DFT results

[RPBE] (41-52)-twin boundary in WC-prototype MoP (remark: not checked against measurements): work of separation = 2.37 J/m²
[hybrid DFT (HSE06)] 4H-CSi, interstitial W atom: distance from the W atom to its nearest neighbour, C (charge +4) = 1.86 Å, distance from the W atom to its nearest neighbour, C (charge +3) = 1.98 Å, distance from the W atom to its nearest neighbour, C (charge +2) = 2.08 Å, distance from the W atom to its nearest neighbour, C (charge +1) = 2.19 Å, distance from the W atom to its nearest neighbour, C (charge 0) = 2.20 Å
[PBE0-D3(BJ)/SMD//B3LYP-D4 with 12 explicit outer waters] the aqueous equilibrium [Y(H2O)8]³⁺ + C4H4O6²⁻ ⇌ [Y(C4H4O6)(H2O)5]⁺ + 3 H2O, ligand, in any protonation state: L-tartrate (remark: the same calculation in ωB97M-V/SMD missed its lab check; the method's mean absolute error on like measurements is 2.2 log units): log10 of the binding constant at 25 °C = 11.2
[B3LYP-D4/C-PCM with no outer waters] aqueous species AlF5(H2O)²⁻, oct., spin mult. 1: highest harmonic wavenumber = 3824 cm-1
[DFT (r2SCAN)] N-doped amorphous In-Ga-O (one N_O, In:Ga = 1:1), at an O site originally bonded to Ga at 1.82 Å, In at 2.03 Å, Ga at 2.11 Å, Fermi level at the conduction band minimum, against ½N2 and ½O2 (remark: a learned potential made the glass; not checked against measurements, and a related check on crystals missed; one site in one model): formation energy (charge +1) = 5.01 eV
[r2SCAN+rVV10//rev-vdW-DF2] Al3Nb(211) surface (I4/mmm), outer planes as cut: Al/Nb/Al/Al at depths of 0.0/0.4/0.8/1.3 Å, axes: 3.8 × 3.8 × 8.6 Å (remark: not checked against measurements): surface energy (at mid-range chemical potentials) = 2.5 J/m2
[PBEsol + spin-orbit coupling + Boltzmann transport] I4/mmm Pt2Si(112) with 14.6 O atoms per nm², deposited at random and annealed, mean of 2 realizations, slab cross-section 137 Å² (remark: the same calculation in r2SCAN missed its lab check on pure metals): diffuseness 1 - p of electron scattering (share of drift momentum lost, 0 if specular) = 0.868, added resistivity times thickness per surface of a thick film (averaged over current directions) = 27.02 μΩ cm nm, added resistivity times thickness per surface of a thick film (current along [11-1]) = 25.68 μΩ cm nm, added resistivity times thickness per surface of a thick film (current along [1-10]) = 28.40 μΩ cm nm
[hybrid DFT (HSE06)] wurtzite AlN (P63mc), Si on N's site, charge 0, spin 1/2, about C1 symmetry, nucleus: Al with 3 N at 1.85 to 1.89 Å and 1 Si at 2.26 Å, 2.26 Å from the atom with the most spin: quadrupole coupling eQVzz/h of ²⁷Al = 5.24 MHz, field-gradient asymmetry η = 0.78, net spin on the atom (in its Voronoi cell) = 0.110 electrons, net s spin on the atom (in its PAW sphere) = 0.011 electrons, net p spin on the atom (in its PAW sphere) = 0.037 electrons, net d spin on the atom (in its PAW sphere) = 0.013 electrons
[r2SCAN+rVV10] one K atom on free-standing monolayer 1H-MoSe2 with two neighbouring empty Se columns, where it lands: Bader charge of K = 0.88 e, Hirshfeld moment of K = 0.00 μB, net spin moment = 1 μB, shortest K-Se distance = 3.18 Å, shortest K-Mo distance = 3.76 Å
[optB88-vdW//r2SCAN+rVV10] amorphous TiO2 surface with an OH density of 4.1 nm⁻², reaction O-H* + MoO2Cl2 → O-MoO2Cl* + HCl at a full inhibitor layer of 3-hexyne (bound by hexyne + H* → C6H11*; 2.7 per nm²), 1.46 nm² supercell (remark: not checked against measurements; one patch of a glass that a learned potential made): reaction energy (from the separated reactants to the adsorbed products) = -0.59 eV
[rev-vdW-DF2//r2SCAN+rVV10] wurtzite CoO(0001) with 5.7 bridging OH per nm² (a model of cobalt's native oxide), reaction O-H* + Ru(EtCp)2 → O-Ru(EtCp)* + EtCpH (Ru(EtCp)2 = bis(ethylcyclopentadienyl)ruthenium) at a full inhibitor layer of acetic acid (bound by AcOH + OH* → C2H3O2* + H2O; 5.7 per nm²), less one molecule per cell,, 1.40 nm² cell (remark: not checked against measurements; this method nearly closes the oxide's gap): reaction energy (from the separated reactants to the adsorbed products) = 1.05 eV, reaction energy (from the separated reactants to the separated products) = 1.57 eV
[PBE0-D3(BJ)//ωB97X-D3(BJ)] removal of one oxygen atom from an isolated MnO3Cl molecule to leave MnO2Cl (remark: not checked against measurements; the double hybrid and the other functionals disagree; a ground state's spin is unsure): bond dissociation energy at 0 K = 2.63 eV
[r2SCAN+rVV10 on rev-vdW-DF2 geometries] bare wurtzite ZnO(10-10), ordered monolayer of the thiol C18H38S (R-SH → RS* + H*, R = octadecyl, H* on a surface anion), molecular coverage 2.98 nm⁻², 1 per periodic cell (remark: this kind of calculation missed its lab check; such changes were mostly too negative): change in work function on coating (the step in the vacuum level, with no band bending) = -1.13 eV
[rev-vdW-DF2] SiH3SiH2 adsorbed on the Ni/Si-terminated (111) surface of NiSi at an acetylacetonate precoverage of 1.9 nm⁻², 1.54 nm² cell, acac: acetylacetonate: net Bader charge on the adsorbate = -0.05 e, work function change on adsorption = 0.10 eV, highest harmonic wavenumber of the adsorbate = 2155 cm-1
[harmonic transition-state theory on rev-vdW-DF2] the reaction AlF3* → AlF2* + F* on Mo(111) (remark: this method missed its lab check on barriers): log10 of the forward rate constant in s⁻¹ (200 °C) = 3.9, log10 of the forward rate constant in s⁻¹ (300 °C) = 5.5, log10 of the forward rate constant in s⁻¹ (400 °C) = 6.7, log10 of the backward rate constant in s⁻¹ (300 °C, per site at unit coverages) = 9.8, log10 of the reaction probability per collision from the gas (300 °C) = 0.0
[PBEsol ΔSCF on r2SCAN+rVV10 geometries] Ru(0001)-p(2×2)-O (θ = 1/4, hcp sites), Al atom (bonded to O and 2 C, and to O of the surface) of intact adsorbed AlMe2(OiPr), 0.99 nm⁻² coverage (remark: not checked against measurements): core-level Al 2p3/2 binding-energy shift (relative to Al bonded to O and 2 C in gaseous AlMe2(OiPr), after adding the adsorbate-free surface's work function) = -1.56 eV
[DFT (r2SCAN)] low-density a-InGaZnO4 (ρ = 5.53 g/cm³), O atom (bonded to 2 Ga and 1 Zn; 2.50 Å from the defect) at interstitial H (charge +1; as a hydroxyl; nearest metals In at 2.5 Å, Zn at 2.6 Å, Zn at 2.8 Å, Ga at 2.9 Å and Zn at 3.2 Å) (remark: such values missed their lab check; a learned potential made the glass): quadrupole coupling C_Q of ¹⁷O = 4.75 MHz, field-gradient asymmetry η = 0.29
[ωB97M-V//PBE0-D3(BJ)] gaseous NiCl2(NH2Me): ground-state spin multiplicity = 3
[DFT (r2SCAN)] non-crystalline In–Ga–Zn oxide with [In]:[Ga]:[Zn] = 4:1:1, O atom (bonded to 3 In; 3.74 Å from the defect) at interstitial H (charge -1; as a hydroxyl; nearest metals Ga at 2.5 Å, In at 2.6 Å, In at 2.7 Å, Ga at 2.8 Å and In at 3.1 Å) (remark: not checked against measurements; a learned potential made the glass; metals trap two of the electrons, and in HSE06 such forms are almost never as stable as charge +1; includes a lasting rearrangement of the glass; without the cell's charged background, about 0.2 eV higher per unit of positive charge; with the core hole its sign may differ): initial-state O 1s binding-energy shift (relative to its element's mean in the defect-free film) = -0.05 eV, initial-state O 1s binding-energy shift (relative to the same atom without the defect) = 0.44 eV
[hybrid DFT (HSE06)] BN (F-43m), N interstitial, lowest-energy configuration for each charge state (remark: not checked against measurements): transition level above the valence band top at a hydrostatic volume change of -1.5% (+1/0) = 1.768 eV, transition level above the valence band top at a hydrostatic volume change of +1.5% (+1/0) = 1.756 eV, transition level above the valence band top at -2% biaxial strain in the (001) plane in the most favourable orientation (+1/0) = 1.571 eV, transition level above the valence band top at +2% biaxial strain in the (001) plane in the most favourable orientation (+1/0) = 1.358 eV, transition level above the valence band top at -1% strain under uniaxial stress along [110] in the most favourable orientation (+1/0) = 1.687 eV, transition level above the valence band top at +1% strain under uniaxial stress along [110] in the most favourable orientation (+1/0) = 1.659 eV
[CCSD(T)//ωB97X-D3(BJ)] gaseous WH4, name: tungsten tetrahydride (remark: not checked against measurements): vertical ionization energy = 8.89 eV, adiabatic ionization energy = 8.90 eV, vertical electron affinity = 0.59 eV, adiabatic electron affinity = 1.02 eV, anion vertical detachment energy = 1.41 eV
[ωB97M-V//ωB97X-D3(BJ)] gas-phase ligand exchange Ru(CH3)Cp(CO)2 + Si2H6 → RuHCp(CO)2 + CH3SiH2SiH3: Eckart tunneling factor at the highest transition state (100 °C) = 1, Eckart tunneling factor at the highest transition state (200 °C) = 1, Eckart tunneling factor at the highest transition state (300 °C) = 1, Eckart tunneling factor at the highest transition state (400 °C) = 1
[r2SCAN-D4//ωB97X-D3(BJ)] the gas-phase dissociative electron attachment e⁻ + SnH(NH2)3 → SnH(NH2)2⁻ + NH2 (remark: not checked against measurements): thermochemical threshold energy at 0 K = 1.12 eV
[ωB97M-V/C-PCM//B3LYP-D4] the aqueous cleavage of the Si-N bond of Si(NHSiH3)F2-NHSiH3 (a cluster model of silicon nitride) by HF with H3O⁺, 3 further explicit waters, etchant at 1 mol/L, its parts already together, associative path (remark: this method missed its lab check; a structure keeps a stray imaginary mode): Gibbs energy of the first transition state relative to the separated reactants (Si-F forms and H transfer, 25 °C) = 47.7 kJ/mol